According to RS-DDH, ScCuSe2 in P-421m has a calculated band gap of 1.44 eV.

At the rVV10 level, CaClI in P3m1, No. 156 shows a calculated band gap of 3.61 eV.

According to DFT-HSE06, half-Heusler ZrRuTe (+2.4% [111] uniaxial strain, lateral dimensions fixed) has a calculated band gap of 1.66 eV.

According to DFT-HSE06, NaHf2N3 in P-3m1 (+1% biaxial strain in the (0001) plane, other dimensions held) has a calculated band gap of 3.02 eV.

At the DFT-HSE06 level, Ga2AlB2N5 in Imm2 (at 2 GPa) shows a calculated band gap of 4.21 eV.

According to DFT-HSE06, B4P2AsSb in Amm2, No. 38 has a calculated band gap of 1.30 eV.

At the PBEsol+SOC level, BaGa3Si in I4mm shows a calculated band gap of 0.00 eV.

When WSi2 (hexagonal, P6222) is measured, the band gap is 0.4 eV (film, from temperature dependence of resistivity, resistivity versus temperature). At the DFT-HSE06 level, hexagonal WSi2 in P6222, No. 180 (+1% [1-100] uniaxial strain, lateral dimensions fixed) shows a calculated band gap of 0.44 eV.

According to TASK, Hf2Zr2S3Se5 in P3m1, No. 156 (under biaxial strain of -1.5% in the (0001) plane) has a calculated band gap of 0.80 eV.

According to DFT-HSE06, the gold copper gallium arsenide Au4CuGaAs in P4/mmm, No. 123 (remark: doubtful: it relaxed to a cell whose proportions differ from the given one's by over 8%) has a calculated band gap of 0.00 eV.

According to DFT-HSE06, the indium titanium fluoride In2TiF6 in C2/m, No. 12 has a calculated band gap of 2.18 eV.

According to DFT-r2SCAN, the indium gallium aluminum arsenide In3GaAl2As6 in P3m1, No. 156 has a calculated band gap of 0.42 eV.

According to r2SCAN+D4, Ag2H6As2IBr in Pm, No. 6 has a calculated band gap of 2.43 eV.

According to DFT-HSE06, the yttrium nickel telluride Y2Ni2Te in P-6m2, No. 187 (+2% biaxial strain in (0001), no Poisson relaxation) has a calculated band gap of 0.00 eV.

At the B1WC level, the barium gallium tantalum oxide Ba2GaTaO6 in Fm-3m, No. 225 shows a calculated band gap of 5.42 eV.

When unstrained YCuO2 (phase not stated) is measured, the optical gap is 3.5 eV. At the DD-PBE0 level, 2H-YCuO2 in P63/mmc (+1% biaxial strain in the (0001) plane) shows a calculated band gap of 4.36 eV.